Relaxed structures from a DFT study of the aqueous cleavage of the In-N bond of InF2(H2O)-NHIn(OH)2(H2O) (a cluster model of InN) by acid hydrolysis with H3O⁺; 3 further explicit waters, hydrolysis

They can include metastable forms and fragments. Learned potentials proposed many of the starting structures.

The reactants' complex (2 F, 16 H, 2 In, 1 N and 8 O atoms, charge +1, singlet), relaxed in B3LYP-D4 in a continuum of water:
29
pbc="F F F"
O -1.682 -3.576 -0.297
In -1.003 -1.662 -0.077
O -0.851 -1.501 -2.37
O -1.136 -1.729 2.26
N 0.984 -0.835 0.052
In 1.27 1.104 -0.915
O 3.546 0.77 -0.716
F 1.123 0.126 -2.793
F 1.899 2.882 -1.723
O 1.105 2.041 1.145
O -1.108 1.033 2.262
O -2.22 0.043 0.042
O -0.844 1.802 -1.208
H -1.9 -3.942 0.574
H -0.706 -2.355 -2.809
H -1.048 -0.79 2.554
H -0.412 -2.216 2.686
H 1.258 -0.772 1.037
H 3.837 0.335 0.103
H -0.089 -0.91 -2.641
H 1.055 3.011 1.119
H 1.645 -1.488 -0.38
H -1.631 1.601 2.847
H 4.057 1.595 -0.771
H -1.687 0.821 1.478
H 0.274 1.733 1.613
H -3.157 -0.117 -0.146
H -1.082 1.854 -2.147
H -1.495 1.142 -0.78

The products' complex (2 F, 16 H, 2 In, 1 N and 8 O atoms, charge +1, singlet), relaxed in B3LYP-D4 in a continuum of water:
29
pbc="F F F"
O 1.349 3.777 -1.026
In 0.404 2.055 -0.508
O 0.575 1.158 -2.551
O 0 2.551 1.7
N -1.717 1.547 -0.543
In -0.46 -2.183 -0.881
O -1.601 -1.085 0.464
F -1.231 -3.83 -1.798
F -0.842 -0.946 -2.56
O 0.001 -3.652 0.877
O -0.047 -0.053 2.348
O 1.661 0.475 0.277
O 1.561 -1.702 -1.023
H 1.397 4.369 -0.26
H 0.049 0.297 -2.615
H 0.734 3.025 2.124
H -0.07 1.675 2.167
H -2.11 1.575 -1.487
H -2.387 -1.577 0.746
H 1.486 0.947 -2.811
H 0.405 -3.194 1.633
H -2.267 2.18 0.044
H -0.05 -0.548 3.18
H -1.822 0.575 -0.173
H -0.692 -0.507 1.727
H 0.62 -4.366 0.648
H 1.677 -0.393 -0.292
H 1.281 0.189 1.143
H 2.096 -2.358 -0.55

The products' complex (2 F, 16 H, 2 In, 1 N and 8 O atoms, charge +1, singlet), relaxed in B3LYP-D4 in a continuum of water:
29
pbc="F F F"
O 0.261 1.095 1.626
In -0.661 -0.907 1.859
O -1.398 -1.236 -0.066
O -0.465 -2.116 3.501
N -2.515 0.076 2.693
In 1.053 0.422 -2.297
O 0.347 -1.699 -1.949
F 0.091 0.496 -4.118
F 2.844 -0.177 -3.141
O 1.5 2.653 -2.596
O 1.826 0.591 -0.334
O 1.379 -1.565 1.064
O -0.963 0.993 -1.395
H -0.377 1.804 1.436
H -2.277 -1.644 -0.074
H 2.035 -1.682 1.769
H 0.317 -2.68 3.404
H -2.881 0.802 2.071
H -0.333 -1.681 -1.202
H 1.063 -2.284 -1.651
H 0.95 3.09 -3.268
H -2.338 0.514 3.603
H 0.9 1.049 0.825
H -3.261 -0.612 2.831
H 2.714 0.978 -0.326
H 1.391 3.18 -1.786
H -1.627 1.157 -2.084
H 1.719 -0.815 0.477
H -1.295 0.201 -0.869
